r2SCAN+rVV10 run on C12H10Cl2HgN4O2 (No. 13) finished: B/G = 2.02, speed of sound (longitudinal) = 3.43 km/s, v_t = 1.87 km/s, average sound velocity = 2.08 km/s, Debye temp. = 278 K, κ_L,min = 0.80 W/mK